Calculated properties

V2O3 (R-3m), biaxial ε∥ = -0.8%, (0001) plane by PBEsol -> (0001) out-of-plane strain 2.038 %
MgZn4O5 (R3m), -1.5% biaxial strain in the (0001) plane by PBE -> (0001) out-of-plane strain 1.148 %
CuPt-ordered GaAs0.5Sb0.5, biaxial ε∥ = -2.25%, (0001) plane by r2SCAN -> (0001) out-of-plane strain 1.021 %
Ga5PAs4 (R3m), -1% biaxial strain in the (0001) plane by PBE -> (0001) out-of-plane strain 0.425 %